Calculated properties

Crystal  Case  Theory  Remark  Initial-state O 1s core-level binding energy shift relative to the O average in the defect-free film [eV]  Initial-state oxygen 1s core-electron binding energy minus that of the same atom without the defect [eV]
amorphous-phase InGaZnO4  O atom (bonded to 1 In and 2 Ga; 3.13 Å from the defect) at interstitial H (charge +1; as a hydroxyl; nearest metals Ga at 2.4 Å, Zn at 2.5 Å, In at 2.7 Å, Ga at 2.8 Å and In at 3.1 Å)  r2SCAN  not checked against measurements; a learned potential made the glass; without the cell's charged background, about 0.2 eV higher per unit of positive charge; with the core hole its sign may differ  0.46  0.04